otherwise uncovered germanium (001) surface with 2×1 periodicity, reaction SnH2* → SnH* + H* (decomposition of an adsorbed fragment; the group's H moves to a surface Ge atom that is bonded to its site) bridging neighbouring atoms of two dimers in one row (Ge and Ge), surface cell area 2.56 nm²; r2SCAN+rVV10 (remark: a state with two lone dangling bonds may have a lower, spin-polarized form; the surface rearranged as it relaxed); length of the newly formed H-Ge bond in the product: 1.54 Å